DFT results

crystal & symmetry & system & functional & result \\
\hline
LaFe$_{2}$P$_{2}$ (001) & #139 & - & learned potential, on a structure that it relaxed and DFT didn't & ΔE$_{ads}$ of C* (MLFF energy, MLFF-optimised geometry) 2.02 eV; ΔE$_{ads}$ of O* (MLFF energy, MLFF-optimised geometry) -1.47 eV; difference in adsorption energies E$_{ad}$(C) − E$_{ad}$(O) predicted by an ML potential on its own relaxed structures 3.49 eV \\
ThIr$_{2}$B$_{2}$ (111) & #70 & - & PET-MAD, on a structure that it relaxed and DFT didn't & ΔE$_{ads}$ of C* (MLFF energy, MLFF-optimised geometry) 1.98 eV \\
PdRhTe$_{2}$ (10$\bar{1}$0) & #164 & - & learned potential, on a structure that it relaxed and DFT didn't & ΔE$_{ads}$ of C* (MLFF energy, MLFF-optimised geometry) 3.78 eV; E$_{ads}$(CH$_{3}$) from MLIP relaxation 0.85 eV; ΔE$_{ads}$(C) − ΔE$_{ads}$(CH$_{3}$) (MLIP energies, MLIP-relaxed geometry) 2.93 eV \\
Pt$_{2}$Ga$_{2}$Ge (0001) & #194 & - & learned potential, on a structure that it relaxed and DFT didn't & ΔE$_{ads}$ of C* (MLFF energy, MLFF-optimised geometry) 4.26 eV; E$_{ads}$(CH$_{3}$) from MLIP relaxation 0.52 eV; ΔE$_{ads}$(C) − ΔE$_{ads}$(CH$_{3}$) (MLIP energies, MLIP-relaxed geometry) 3.74 eV \\
D022 TaPd$_{3}$ (112) & #139 & - & learned potential, on a structure that it relaxed and DFT didn't & ΔE$_{ads}$ of C* (MLFF energy, MLFF-optimised geometry) 2.76 eV; E$_{ads}$(CH$_{3}$) from MLIP relaxation 0.03 eV; ΔE$_{ads}$(C) − ΔE$_{ads}$(CH$_{3}$) (MLIP energies, MLIP-relaxed geometry) 2.73 eV \\
YPtGa (101) & #62 & - & learned potential, on a structure that it relaxed and DFT didn't & ΔE$_{ads}$ of C* (MLFF energy, MLFF-optimised geometry) 2.22 eV; ΔE$_{ads}$ of O* (MLFF energy, MLFF-optimised geometry) -2.09 eV; difference in adsorption energies E$_{ad}$(C) − E$_{ad}$(O) predicted by an ML potential on its own relaxed structures 4.31 eV \\
L12 TaIr$_{3}$ (111) & #221 & - & PET-MAD, on a structure that it relaxed and DFT didn't & ΔE$_{ads}$ of C* (MLFF energy, MLFF-optimised geometry) 1.28 eV; ΔE$_{ads}$ of O* (MLFF energy, MLFF-optimised geometry) -0.55 eV; difference in adsorption energies E$_{ad}$(C) − E$_{ad}$(O) predicted by an ML potential on its own relaxed structures 1.83 eV \\
NiCuSb$_{2}$ (10$\bar{1}$0) & #164 & - & learned potential, on a structure that it relaxed and DFT didn't & ΔE$_{ads}$ of C* (MLFF energy, MLFF-optimised geometry) 4.11 eV; E$_{ads}$(CH$_{3}$) from MLIP relaxation 0.73 eV; ΔE$_{ads}$(C) − ΔE$_{ads}$(CH$_{3}$) (MLIP energies, MLIP-relaxed geometry) 3.37 eV \\
MgCu$_{3}$ (001) & #59 & - & learned potential, on a structure that it relaxed and DFT didn't & ΔE$_{ads}$ of C* (MLFF energy, MLFF-optimised geometry) 3.45 eV; E$_{ads}$(CO) from MLIP relaxation -0.44 eV; ΔE$_{ads}$(C) − ΔE$_{ads}$(CO) (MLIP energies, MLIP-relaxed geometry) 3.89 eV \\
Ir$_{2}$Zn$_{2}$B (001) & #38 & - & learned potential, on a structure that it relaxed and DFT didn't & ΔE$_{ads}$ of C* (MLFF energy, MLFF-optimised geometry) 2.95 eV; E$_{ads}$(CH$_{3}$) from MLIP relaxation 0.24 eV; ΔE$_{ads}$(C) − ΔE$_{ads}$(CH$_{3}$) (MLIP energies, MLIP-relaxed geometry) 2.71 eV \\
ScZrCu$_{4}$Sn$_{2}$ (11$\bar{2}$0) & #187 & - & PET-MAD, on a structure that it relaxed and DFT didn't & ΔE$_{ads}$ of C* (MLFF energy, MLFF-optimised geometry) 2.03 eV \\
NbPt3 & Pmmn & (001) surface & learned potential, on a structure that it relaxed and DFT didn't & ΔE$_{ads}$ of C* (MLFF energy, MLFF-optimised geometry) 2.74 eV; E$_{ads}$(CO) from MLIP relaxation -1.27 eV; ΔE$_{ads}$(C) − ΔE$_{ads}$(CO) (MLIP energies, MLIP-relaxed geometry) 4.01 eV \\